A Ga atom (in C2H5Ga; bonded to C, and to 4 O of the surface) of the adsorbed product of the step O-H* + O-GaEt2* → (O)2GaEt* + C2H6 (earlier: GaEt3 binds at O-H and loses Et as C2H6) on hydroxyl-covered β-Ga2O3(010) slab with 5.8 terminal and 5.8 bridging OH per nm² of surface (coverage 0.73 per nm²) was studied in r2SCAN ΔSCF on r2SCAN+rVV10 geometries (remark: not checked against measurements; the product may have lower forms), where its Ga 2p3/2 BE shift relative to Ga with 3 C neighbors in free GaEt3 molecules equals -0.70 eV, its initial-state part of the Ga 2p3/2 shift (relative to Ga bonded to 3 C in gaseous GaEt3) equals -0.18 eV and its final-state (screening) part of the Ga 2p3/2 shift (relative to Ga bonded to 3 C in gaseous GaEt3) equals -0.52 eV.
Within PBEsol ΔSCF on r2SCAN+rVV10 geometries, a surface Ga atom (bonded to 3 N, and to Cl of the adsorbate; 0.2 Å below the adsorbate-free surface's top heavy atom; one of 3 alike) beside reacted Si2Cl6 (split into Cl4Si2 (on Ga and N) and 2 × Cl (on Ga)) on bare GaN (10-10) substrate (coverage 1.01 per nm²) (remark: its lab check passed, but had no case like this; other products may be lower) is found to have a Ga 2p3/2 CLS relative to the substrate component of 0.42 eV.
A surface Ga atom (bonded to 3 O, and to N of the adsorbate; 1.0 Å below the adsorbate-free surface's top heavy atom) beside reacted Zr(NEtMe)4 (turned into C12H33N4Zr (with H from the slab, on Ga and O)) on amorphous InGaZnO4 with 6.9 OH groups/nm² (coverage 0.43 per nm²) was studied in HSE06 ΔSCF on r2SCAN+rVV10 geometries (remark: its lab check passed, but had no case like this; one small patch, and a learned potential made the glass; the surface is metastable, as it has a lower form; other products may be lower), where its Ga 2p3/2 CLS relative to the substrate component equals 0.10 eV.
Within RPBE ΔSCF on r2SCAN+rVV10 geometries, a Ga atom (in C2H6Ga; bonded to 2 C, and to 3 Al of the surface) of the adsorbed product of the step GaMe3 → GaMe2* + Me* on pristine Al(111) (coverage 0.91 per nm²) (remark: not checked against measurements; the product may have lower forms) is found to have a work-function-corrected Ga 2p3/2 core-level shift relative to Ga bonded to 3 C in gaseous GaMe3 (adsorbate-free surface Φ added) of -2.79 eV.